DFT results

A neutral v_C center (next to 1 Si) in ZrSiC2 (space group #160) (+3.6% biaxial epitaxial strain on (0001) (ordered-phase indexing), 28-atom simulation cell, elemental phases as reference) was studied in r2SCAN (remark: doubtful: it includes the strain energy of another functional's geometry), where its formation energy equals 1.53 eV. Within PBE, TiTa (space group #65) (remark: doubtful: it includes the strain energy of another functional's geometry) is found to have a formation energy from the elements of 0.08 eV/atom. A neutral v_As center (site 2 of 2) in Al4PSbAs2 (space group #82) (32 atoms per supercell, pure elements as reference) was studied in MS2 (remark: doubtful: it includes the strain energy of another functional's geometry), where its formation energy equals 4.10 eV. Within PBEsol, a neutral v_Cu center in Hf2CoCu (space group #123) (32-atom simulation cell) is found to have a DOS near E_F (about ±0.4 eV) of 0.893 states/eV per atom. Within optB88-vdW, FePt2Ni (space group #47) is found to have a calculated E_g of 0.00 eV. Within PBEsol, a neutral Al vacancy in Sc2GaAlO6 (space group R3) (40-atom cell) is found to have a total magnetization of the cell of 3 Bohr magnetons and a largest atomic spin magnetic moment of 0.353 Bohr magnetons. The (11-20) surface of In2AlSb3 (space group P3m1) (9.1 Å film) was studied in PBE, where its calculated E_g equals 0.82 eV. Within WC, the (311) surface plane of magnesium (Mg) (space group #225) (5.4 Å thick) (remark: doubtful: it includes the strain energy of another functional's geometry) is found to have an E_surf of 0.81 J/m². Experiment gives Mg (P63/mmc) a mean surface energy of 0.79 J/m². HgZrS3 (11-20) (space group #167) (9.9 Å thick) was studied in WC, where its electron affinity χ equals 5.01 eV. An atomically thin sheet of MgCd2Cl6 (space group #162) (1L) was studied in WC+SOC, where its calculated E_g equals 4.11 eV. A neutral N_i center in InGaN2 (space group #115) (32-atom simulation cell) was studied in PBEsol, where its total magnetization of the cell equals 1.031 Bohr magnetons and its largest atomic spin magnetic moment equals 0.282 Bohr magnetons. TiSn3S4Te4 (space group #12) was studied in r2SCAN, where its formation energy from the elements equals -0.49 eV/atom. AgCuAl (space group #107) was studied in PBE (remark: without LO-TO splitting), where its ω_max(Γ) equals 242 cm^-1. The (100) surface of KIn2Ga2 (space group I4/mmm) (9.2 Å film) was studied in PBEsol, where its vacuum work function equals 3.59 eV. Within PBE, HfNi2Si2 (100) (space group #139) (3.8 Å thick) is found to have an average nearest-neighbor distance ⟨d_NN⟩ of 2.332 angstrom, a z_max − z_min of the slab's atomic positions of 2.384 angstrom and a minimum atomic pair distance r_min of 2.240 angstrom. A (11-20) film of In2PSb (about 9 Å thick ({110} on the underlying cubic axes), with As for the outermost Sb) was studied in HSE06, where its valence band maximum below the vacuum level equals 5.34 eV. Within PBE, Cd2ZnTe3 (100) (space group #44) (6.7 Å thick) is found to have an electron affinity χ of 3.58 eV. LiAlPI (space group #160) was studied in PBE+D4 (remark: doubtful: the average over energy may be far from the value at the Fermi level itself, and can even change the other way), where its DOS near E_F (about ±0.4 eV) equals 0.230 states/eV per atom. Within PBE+D3(BJ), NbSnS4 (space group #10) is found to have a lattice constant a of 5.603 angstrom, a b of 3.507 angstrom and a lattice parameter c of 6.448 angstrom. Sc3AlN4 (11-20) (space group #166) (6.2 Å thick) was studied in PBE, where its valence band maximum below the vacuum level equals 3.65 eV. Within PBEsol, a neutral v_N center (site 1 of 5) in ScIn3AlN5 (space group #160) (30 atoms per supercell, pure elements as reference) is found to have a formation energy of 4.23 eV. Ni2Cu5 (space group #166) was studied in EAM (force field), where its c44 equals 48.91 GPa. VW3 (010) (space group #65) (6.7 Å thick) was studied in WC (remark: doubtful: it includes the strain energy of another functional's geometry), where its E_surf equals 3.51 J/m². Within r²SCAN+D3(BJ), ZnSc2O4 spinel is found to have a volume of 11.8 Å³ per atom.